According to r²SCAN, a Si dangling bond (backed by three Si, a centre of the Pb family) with added SH near the interface of SiO$_{2}$ on Si$_{0.75}$Ge$_{0.25}$(110) with the in-plane lattice parameter of the Si$_{0.75}$Ge$_{0.25}$ fixed to that of Si (Si$_{0.75}$Ge$_{0.25}$ side of interface 2, d = 0.8 Å) (remark: one site in one model; the site was built around H, so may be tight; a lower structure may be missing; not checked against measurements) has a binding energy with respect to a gas-phase SH radical, positive when bound, with charge q = 0 before and after of 1.87 eV, a binding energy (positive if bound) relative to a free SH radical, Fermi level at the VBM of Si$_{0.75}$Ge$_{0.25}$ of 1.87 eV, an E$_{b}$ relative to an isolated SH radical (positive if bound), E$_{F}$ at midgap of Si$_{0.75}$Ge$_{0.25}$ of 1.87 eV and an E$_{b}$ (positive = bound) vs. free SH radical, E$_{F}$ = E$_{CBM}$ of Si$_{0.75}$Ge$_{0.25}$ of 1.87 eV.